DFT results

crystal	symmetry	case	functional	remark	result
GaIrCu₂	P4/mmm	-	AM05	-	DOS near EF (about ±0.2 eV) 0.286 states/eV per atom; average band velocity magnitude at EF 6.253 10⁵ m/s
LiO8	C2	-2.4% biaxial strain in the (001) plane, other dimensions held	MS2	-	DOS near EF (about ±0.2 eV) 0.248 states/eV per atom
W₄NbTa₃	Cmmm	-	DFT (r2SCAN)	-	DOS near EF (about ±0.2 eV) 0.766 states/eV per atom
Pd₃S	Cmcm	-	WC	-	DOS near EF (about ±0.2 eV) 0.384 states/eV per atom
Cr₃V	Fm3̄m	-	hybrid DFT (HSE06)	-	DOS near EF (about ±0.2 eV) 0.425 states/eV per atom; average band velocity magnitude at EF 6.853 10⁵ m/s
LuAs₂P	Pm	lattice fixed to that of LaAs₂P	TASK	-	DOS near EF (about ±0.2 eV) 0.026 states/eV per atom
InPd₃Au₂	P6̄m2	-	DFT (r2SCAN)	-	DOS near EF (about ±0.2 eV) 1.171 states/eV per atom; Drude ħω_p (rms average over x, y and z) 4.662 eV; intraband plasma energy for polarisation parallel to the basal plane 4.895 eV; Drude plasma frequency for light polarized along c 4.158 eV; directionally averaged resistivity–mean free path product 8.283 10⁻¹⁶ Ω m²; basal-plane ρλ 6.675 10⁻¹⁶ Ω m²
SrLaAg2Ga2	P-3m1	+2.4% uniaxial strain along [11-20], other dimensions held	hybrid DFT (HSE06)	doubtful: it relaxed to a cell whose proportions differ from the given one's by over 8%	DOS near EF (about ±0.2 eV) 0.651 states/eV per atom; E_strained − E_unstrained 3.956 meV atom⁻¹; σ (uniaxial, tension positive) 2.127 GPa
Au₃Ba₂Si	Pmm2	-	vdW-DF-cx	-	DOS near EF (about ±0.2 eV) 0.575 states/eV per atom
Pt₃SSe₂Te₃	P3m1	uniaxial ε_[11̄00] = +3%, ε⊥ = 0	rVV10	-	DOS near EF (about ±0.2 eV) 0.364 states/eV per atom; E_strained − E_unstrained 9.120 meV atom⁻¹; σ (uniaxial, tension positive) 3.998 GPa
MgAuCa₂	P4/mmm	lattice fixed to that of Ca₂AuAg	hybrid DFT (HSE06)	-	DOS near EF (about ±0.2 eV) 0.609 states/eV per atom; average band velocity magnitude at EF 6.277 10⁵ m/s
IrMo₃Ti₄	Pmmm	-	hybrid DFT (HSE06)	-	DOS near EF (about ±0.2 eV) 0.957 states/eV per atom